Calculations on ordered Sn0.2Si0.8C (P3m1) with LDA yield a mean electron effective mass of 0.33 electron masses.
With LDA, we obtain for GaIn2AlO6 (R3) a mean electron effective mass of 0.23 electron masses.
With GLLB-SC, we obtain for cubic Li3Sb ((111) plane strained biaxially by -2.4%) a mean electron effective mass of 0.36 electron masses.
With LDA, we obtain for Zn5HgTe6 (P3m1) a mean electron effective mass of 0.06 electron masses.
Calculations on Hf3GeO8 (Cmmm) with PBEsol (remark: doubtful) yield a mean electron effective mass of 0.75 electron masses.
Calculations on Cu2GaAlTe4 (I-4) with PBEsol+D3 (remark: doubtful) yield a mean electron effective mass of 0.21 electron masses.
With r2SCAN, we obtain for ordered ZnS0.625Se0.375 (P3m1) ((0001) plane strained biaxially by -1%) a mean electron effective mass of 0.17 electron masses.
Calculations on Cd4S2SeTe (P3m1) with r2SCAN+rVV10 yield a mean electron effective mass of 0.11 electron masses.
Calculations on MgSn3O4 (P4mm) with LDA yield a mean electron effective mass of 0.50 electron masses.
With PBEsol, we obtain for TiO2(B) (-1% uniaxial deformation along [010]) a mean electron effective mass of 1.95 electron masses. Experimentally, unstrained TiO2 (anatase, I41/amd) has an electron mass of 1 m_e (approximate).
With PW91, we obtain for Al3PAs2 (P3m1) a mean electron effective mass of 0.33 electron masses.
With LAK, we obtain for Pb4SSe2Te (R3m) ((0001) plane strained biaxially by +1%) a mean electron effective mass of 0.18 electron masses.
Calculations on HfTiGe2O8 (Pm) (+1.6% uniaxial deformation along [010]) with GLLB-SC (remark: doubtful) yield a mean electron effective mass of 7.35 electron masses.
Calculations on CsAlH4 (Cmc2_1) with LDA yield a mean electron effective mass of 1.00 electron masses.
Calculations on ordered Hf0.75Zr0.25S2 (P-4m2) with PBE (remark: doubtful) yield a mean electron effective mass of 0.50 electron masses.
With PBEsol, we obtain for SiO2 (Fddd) (under biaxial strain of +1% in the (001) plane, other dimensions fixed) a mean electron effective mass of 0.52 electron masses. Experiment gives SiO2 (amorphous) an electron mass of 0.5 m_e (film, tunnelling effective mass, thermally grown thin oxide, Fowler-Nordheim tunnelling).